First-principles data

trigonal Pt2Ni3Ge2Si3 in P3m1 / SCAN (remark: doubtful: it includes the strain energy of another functional's geometry) / ΔHf: -0.15 eV/atom
orthorhombic NbTi3Si2Ge2 in Pmm2, (001) plane strained biaxially by -0.8% / DFT-PBEsol / calculated band-gap energy: 0.00 eV